Ga<sub>3</sub>PN<sub>2</sub> (space group No. 36) | HSE06@PBE | computed band gap 2.6 eV
Ga2AlP2As (space group Imm2), (010) surface, 7.8 Å film | PBE0@PBE | electron affinity 3.6 eV
Cd<sub>6</sub>SSe<sub>3</sub>Te<sub>2</sub> (space group No. 156) | DFT-PBEsol | elastic constant C33 78.21 GPa | elastic constant C44 12.06 GPa | Poisson's ratio (Hill average) 0.369
RbKSn<sub>2</sub>O<sub>3</sub> (space group No. 166) | MACE-MPA-0 (machine-learned potential) | elastic constant C44 6.38 GPa | highest zone-centre vibration of the computed cell 579.8 cm⁻¹ | Poisson's ratio (Hill average) 0.229 | longitudinal speed of sound in a polycrystal 3.224 km/s | transverse speed of sound in a polycrystal 1.912 km/s | elastic Debye temperature 219.1 K
YVO4 (space group I41/amd), (110) surface, 7.5 Å film | DFT-PBEsol | electron affinity 4.8 eV
La<sub>4</sub>Mg<sub>3</sub>Zn (space group No. 229), neutral vacant Mg site (Va<sub>Mg</sub>), 32-atom supercell | DFT-r2SCAN | density of states within about 0.4 eV of the Fermi level 1.006 states/eV per atom
Al<sub>3</sub>P<sub>2</sub>As (space group No. 1), neutral vacant P site (Va<sub>P</sub>) (site 4 of 4), 24-atom cell, chemical potentials of the pure elements | DFT-PBE | defect formation energy 4.1 eV
W2Co2BAs (space group Pmn21) | MACE-MPA-0 (machine-learned potential) | energy of formation -0.2 eV per atom